Calculated properties

| formula | space group | case | method | remark | result |
|---|---|---|---|---|---|
| monoclinic N₈Si₃Zr₃ | Pm | - | DFT (LDA) | doubtful | hole mass (harmonic mean over directions) 1.448 m_e |
| rhombohedral Ge₅N₈Si | R3̄m | - | DFT-PBE | - | hole mass (harmonic mean over directions) 0.782 m_e; energy of mixing from Si3N4 and Ge3N4 in the Fd-3m structure 2.157 meV/atom |
| monoclinic MoS₂Se₂W | Pm | two-dimensional (2D) nanosheet, 2-layer slab | GLLB-SC | - | hole mass (harmonic mean over directions) 1.191 m_e |
| monoclinic S₃SeW₂ | Cm | - | PBE+D3(BJ) | - | hole mass (harmonic mean over directions) 0.680 m_e |
| monoclinic AlAs₅Ga₇P₂Sb | Pm | - | DFT (r2SCAN) | - | hole mass (harmonic mean over directions) 0.177 m_e |
| monoclinic AlGaN₄ScY | P2/m | - | DFT-PBEsol | - | hole mass (harmonic mean over directions) 0.229 m_e |
| orthorhombic scandium indium nitride (ScInN₂) | Pmm2 | - | DFT-PBEsol | doubtful | hole mass (harmonic mean over directions) 0.783 m_e |
| monoclinic HgMg₂SeTe₃Zn | Pm | - | PBE+D3(BJ) | - | hole mass (harmonic mean over directions) 0.231 m_e; energy of mixing from Mg2Hg2SeTe3 and Mg2Zn2SeTe3 in the Pm structure 4.879 meV/atom |
| rhombohedral cadmium mercury zinc selenide (Cd₃HgZn₄Se₈) | R3m | - | DFT-PBE | - | hole mass (harmonic mean over directions) 0.123 m_e; shear modulus (Hill average) 19.26 GPa; Young's modulus (Hill average) 51.07 GPa; elastic constant C11 76.42 GPa; elastic constant C12 34.12 GPa; elastic constant C13 32.08 GPa |
| rhombohedral BiSbTe₃ | R3m | two-dimensional (2D) nanosheet, 3-layer slab | r²SCAN+D4 | - | hole mass (harmonic mean over directions) 0.188 m_e |
| BN | P-6m2 | sheet, 3 layers | DFT (LDA) | - | hole mass (harmonic mean over directions) 1.217 m_e |
| rhombohedral Cd₃Se₃TeZn | R3m | - | DFT-PBEsol | - | hole mass (harmonic mean over directions) 0.164 m_e; energy of mixing from ZnCd3Te4 and ZnCd3Se4 in the P-43m structure 12.55 meV/atom |
| β-zirconium nitride chloride | - | - | r²SCAN+rVV10 | - | hole mass (harmonic mean over directions) 0.956 m_e |
| orthorhombic H₄LiN₂Na | Fdd2 | - | DFT-PBE | - | hole mass (harmonic mean over directions) 1.207 m_e |
| CuZnCdScS4 | I-4 | - | DFT-PBE | doubtful | hole mass (harmonic mean over directions) 2.523 m_e |
| rhombohedral nickel hafnium oxide (NiHfO₃) | R3̄ | - | LDA+U | - | hole mass (harmonic mean over directions) 1.440 m_e; largest spin moment on one atom 1.731 μB |
| Ga5AlN6 | Cm | - | DFT-PBE | - | hole mass (harmonic mean over directions) 0.439 m_e |
| monoclinic Al₃BGaInP₆ | Cm | - | DFT-PBE | - | hole mass (harmonic mean over directions) 0.333 m_e |
| cubic cesium potassium tin chloride (CsKSnCl₆) | F4̄3m | - | DFT-PBE | doubtful | hole mass (harmonic mean over directions) 1.556 m_e |
| trigonal Ga₂SSe | P3m1 | two-dimensional (2D) nanosheet, 4-layer slab | PBE+D3 | - | hole mass (harmonic mean over directions) 4.015 m_e |
| Al4Sb3As | P-43m | - | revPBE | - | hole mass (harmonic mean over directions) 0.173 m_e |
| tetragonal Br₄F₂Zn₃ | I4/mmm | - | DFT (LDA) | - | hole mass (harmonic mean over directions) 1.131 m_e |
| monoclinic Ge₅P₆Si | Cm | - | PBE+D3(BJ) | doubtful: the gap is so narrow that the bands may be inverted | hole mass (harmonic mean over directions) 0.253 m_e |
| rhombohedral molybdenum disulfide | - | two-dimensional (2D) nanosheet, 1-layer slab | r²SCAN+rVV10 | - | hole mass (harmonic mean over directions) 0.560 m_e |
| MgGeN2 | R3m | - | DFT-PBEsol | doubtful: the gap is so narrow that the bands may be inverted | hole mass (harmonic mean over directions) 0.284 m_e |
| monoclinic GeHf₃N₈Sn₄ | Pm | - | optB88-vdW | - | hole mass (harmonic mean over directions) 0.749 m_e; energy of mixing from SnGeN2 and SnHfN2 in the Ima2 structure 0.795 meV/atom |
| trigonal sulfur | P3₁21 | - | r²SCAN+D3(BJ) | - | hole mass (harmonic mean over directions) 0.802 m_e |
| triclinic Br₄Cd₃Cl₂ | P1̄ | - | rev-vdW-DF2 | doubtful | hole mass (harmonic mean over directions) 1.173 m_e |
| monoclinic MoS₄Se₂W₂ | Cm | - | DFT (LDA) | - | hole mass (harmonic mean over directions) 0.775 m_e |
| monoclinic Cd₃Se₄TeZn₂ | Cm | - | PBE+D3 | - | hole mass (harmonic mean over directions) 0.175 m_e |
| trigonal Al₃As₃In₃P₂Sb | P31m | - | DFT-PBE | - | hole mass (harmonic mean over directions) 0.183 m_e |
| tetragonal strontium hydride bromide | P4/nmm | - | PBEsol+D3 | - | hole mass (harmonic mean over directions) 0.692 m_e |